Simulation summary

According to r2SCAN+U, orthorhombic MnHoO3 (remark: 4f levels left out) has an energy above hull of 13 meV/atom, a density of 7.93 g/cm³ and a net moment without 4f moments of 4 μB per formula unit.
According to DFT-r2SCAN, AgRbO2 (space group #63) has an electron density of states mass of 3.3 m_e, an effective density of conduction states at 300 K of 1.5e+20 per cm³, a distance to the next conduction band of 0.00 eV, a hole mass of 3.1 m_e, a hole density of states mass of 9.9 m_e and an effective density of valence states at 300 K of 7.8e+20 per cm³.
At the r2SCAN+rVV10 level, PuAl2Cl8 (space group #15) shows a site moments (Pu) of 5.48 μB.
At the DFT-r2SCAN level, PdIr3Sr2Si4 (space group #115) shows a states at Fermi level with spin-orbit coupling of 0.56 per eV per atom.
According to DFT-r2SCAN, Y3NiPd (space group C2/m) has an interband ε2 (0.5 eV) of 80, an interband ε2 (0.75 eV) of 50, an interband ε2 (1 eV) of 35, an interband ε2 (1.25 eV) of 29, an interband ε2 (1.5 eV) of 22 and an interband ε2 (2 eV) of 17.
According to DFT-r2SCAN, triclinic WO3 (space group #2) has an elastic constant (C44) of 53.3 GPa, an elastic constant (C55) of 53.9 GPa, an elastic constant (C66) of 58.2 GPa, an elastic constant (C14) of 23.5 GPa, an elastic constant (C15) of 11.6 GPa and an elastic constant (C16) of 9.3 GPa.
According to DFT-r2SCAN, Al4Pd5Sc (space group #123) has a field gradient Vzz (Sc) of -2.32 ×10²¹ V/m², a field gradient's asymmetry (Sc) of 0.00, a quadrupole coupling size (Sc) of 12.3 MHz and a highest NQR line (Sc) of 2.64 MHz.
At the DFT-r2SCAN level, Zn3AuBa2Ge4 (space group #115) shows a states at the Fermi level of 0.31 per eV per atom.
At the DFT-r2SCAN level, Ga5CoDy (space group #123) shows a resistivity times mean free path along worst axis of 28.6 ×10⁻¹⁶ Ω m².
According to r2SCAN+rVV10, C12H26Cl2N2O4Pd (space group #2) has a gap slope with pressure of 34.1 meV/GPa, a calculated gap slope with log volume of -0.55 eV, a calculated least direct gap slope with log volume of -0.74 eV and a hydrostatic bulk modulus of 16.0 GPa.
At the DFT-r2SCAN level, ZrS2 (space group #12) shows an electrons per atom (filled shells, Zr 4d) of 2.5, an electrons per atom (filled shells, S 3p) of 4.6 and a band centre from the valence band top (filled shells, S 3p) of -2.31 eV.
According to DFT-HSE06, Ca2B8O13(OH)2 (space group P-1) has a calculated least direct gap of 7.54 eV and a calculated band gap with spin-orbit coupling of 7.44 eV.